Task: estimate the r2SCAN result for CsRbPd₂O₄ in #38.
Answer: plasma frequency 1.03 eV, root mean square (RMS) electron velocity on the Fermi surface 2.58 ×10⁵ m/s, product of resistivity and mean free path 138 ×10⁻¹⁶ Ω m², ħω_p,min 0.07 eV, maximum plasma energy ħω_p 1.78 eV and figure of merit ρλ along the optimal transport axis 46.3 ×10⁻¹⁶ Ω m²

Task: estimate the r2SCAN result for ZrNb₃Sn₂C₂ in #156.
Answer: plasma frequency 4.80 eV, root mean square (RMS) electron velocity on the Fermi surface 5.22 ×10⁵ m/s, product of resistivity and mean free path 13.3 ×10⁻¹⁶ Ω m², ħω_p,min 2.77 eV, maximum plasma energy ħω_p 5.54 eV and figure of merit ρλ along the optimal transport axis 10.3 ×10⁻¹⁶ Ω m²

Task: estimate the r2SCAN result for Nb₃AuSn in #11.
Answer: plasma frequency 2.53 eV, root mean square (RMS) electron velocity on the Fermi surface 2.93 ×10⁵ m/s, product of resistivity and mean free path 24.0 ×10⁻¹⁶ Ω m², ħω_p,min 2.12 eV, maximum plasma energy ħω_p 2.83 eV and figure of merit ρλ along the optimal transport axis 19.1 ×10⁻¹⁶ Ω m²

Q: What does r2SCAN give for Sr2Ag3AlGe4 in P-4m2?
A: The plasma frequency is 4.36 eV, the root mean square (RMS) electron velocity on the Fermi surface is 7.63 ×10⁵ m/s, the product of resistivity and mean free path is 21.3 ×10⁻¹⁶ Ω m², the ħω_p,min is 1.69 eV, the maximum plasma energy ħω_p is 5.20 eV and the figure of merit ρλ along the optimal transport axis is 15.2 ×10⁻¹⁶ Ω m².

Q: What does r2SCAN+rVV10 give for BaGa₂As in #8?
A: The plasma frequency is 1.28 eV, the root mean square (RMS) electron velocity on the Fermi surface is 4.80 ×10⁵ m/s, the product of resistivity and mean free path is 150 ×10⁻¹⁶ Ω m², the ħω_p,min is 0.88 eV, the maximum plasma energy ħω_p is 1.46 eV and the figure of merit ρλ along the optimal transport axis is 119 ×10⁻¹⁶ Ω m².

Task: estimate the r2SCAN result for BaFeN₂ in #15.
Answer: plasma frequency 0.89 eV, root mean square (RMS) electron velocity on the Fermi surface 1.39 ×10⁵ m/s, product of resistivity and mean free path 105 ×10⁻¹⁶ Ω m², ħω_p,min 0.35 eV, maximum plasma energy ħω_p 1.33 eV and figure of merit ρλ along the optimal transport axis 49.9 ×10⁻¹⁶ Ω m²

Task: estimate the r2SCAN result for Zr₂TiNi₄P₄ in #6.
Answer: plasma frequency 1.07 eV, root mean square (RMS) electron velocity on the Fermi surface 1.84 ×10⁵ m/s, product of resistivity and mean free path 87.7 ×10⁻¹⁶ Ω m², ħω_p,min 0.91 eV, maximum plasma energy ħω_p 1.19 eV and figure of merit ρλ along the optimal transport axis 76.3 ×10⁻¹⁶ Ω m²

Q: What does r2SCAN give for LaYSc₂S₄ in #10?
A: The plasma frequency is 5.46 eV, the root mean square (RMS) electron velocity on the Fermi surface is 6.73 ×10⁵ m/s, the product of resistivity and mean free path is 11.9 ×10⁻¹⁶ Ω m², the ħω_p,min is 5.29 eV, the maximum plasma energy ħω_p is 5.74 eV and the figure of merit ρλ along the optimal transport axis is 10.8 ×10⁻¹⁶ Ω m².

Task: estimate the r2SCAN result for LaNiSb in P63/mmc.
Answer: plasma frequency 2.22 eV, root mean square (RMS) electron velocity on the Fermi surface 3.76 ×10⁵ m/s, product of resistivity and mean free path 40.2 ×10⁻¹⁶ Ω m², ħω_p,min 1.33 eV, maximum plasma energy ħω_p 2.55 eV and figure of merit ρλ along the optimal transport axis 31.7 ×10⁻¹⁶ Ω m²

Q: What does r2SCAN give for CaGeSi in #12?
A: The plasma frequency is 1.96 eV, the root mean square (RMS) electron velocity on the Fermi surface is 4.32 ×10⁵ m/s, the product of resistivity and mean free path is 64.6 ×10⁻¹⁶ Ω m², the ħω_p,min is 1.69 eV, the maximum plasma energy ħω_p is 2.39 eV and the figure of merit ρλ along the optimal transport axis is 52.4 ×10⁻¹⁶ Ω m².

Task: estimate the r2SCAN result for Mg₂PtCu in #225.
Answer: plasma frequency 7.79 eV, root mean square (RMS) electron velocity on the Fermi surface 10.8 ×10⁵ m/s and product of resistivity and mean free path 8.91 ×10⁻¹⁶ Ω m²

Q: What does r2SCAN give for BaPt₂SnSb in #129?
A: The plasma frequency is 4.55 eV, the root mean square (RMS) electron velocity on the Fermi surface is 6.31 ×10⁵ m/s, the product of resistivity and mean free path is 16.2 ×10⁻¹⁶ Ω m², the ħω_p,min is 3.74 eV, the maximum plasma energy ħω_p is 4.91 eV and the figure of merit ρλ along the optimal transport axis is 13.4 ×10⁻¹⁶ Ω m².

Q: What does r2SCAN+rVV10 give for AuSnSe4 in C2/m?
A: The plasma frequency is 5.16 eV, the root mean square (RMS) electron velocity on the Fermi surface is 9.33 ×10⁵ m/s, the product of resistivity and mean free path is 17.7 ×10⁻¹⁶ Ω m², the ħω_p,min is 1.70 eV, the maximum plasma energy ħω_p is 6.44 eV and the figure of merit ρλ along the optimal transport axis is 11.5 ×10⁻¹⁶ Ω m².

Task: estimate the r2SCAN result for MgPdPtCu in F-43m.
Answer: plasma frequency 5.83 eV, root mean square (RMS) electron velocity on the Fermi surface 9.92 ×10⁵ m/s and product of resistivity and mean free path 14.5 ×10⁻¹⁶ Ω m²

Q: What does r2SCAN give for SrAg₆Al₆ in #71?
A: The plasma frequency is 4.48 eV, the root mean square (RMS) electron velocity on the Fermi surface is 7.61 ×10⁵ m/s, the product of resistivity and mean free path is 19.7 ×10⁻¹⁶ Ω m², the ħω_p,min is 4.37 eV, the maximum plasma energy ħω_p is 4.61 eV and the figure of merit ρλ along the optimal transport axis is 18.8 ×10⁻¹⁶ Ω m².

Q: What does r2SCAN give for Au₃Sn₃Sb in #11?
A: The plasma frequency is 3.41 eV, the root mean square (RMS) electron velocity on the Fermi surface is 5.32 ×10⁵ m/s, the product of resistivity and mean free path is 24.2 ×10⁻¹⁶ Ω m², the ħω_p,min is 2.89 eV, the maximum plasma energy ħω_p is 3.66 eV and the figure of merit ρλ along the optimal transport axis is 21.5 ×10⁻¹⁶ Ω m².